DFT results

near-interface Ti_Ga in an a-Al2O3/a-InGa3Zn2O8 stack, 0.4 Å into the amorphous InGa3Zn2O8 from interface 1, at a site bonded to 4 O / DFT (r2SCAN) (remark: one site in one model; shallow levels aren't counted) / most stable charge state over the full E_F range of the a-InGa3Zn2O8 bandgap: 1 e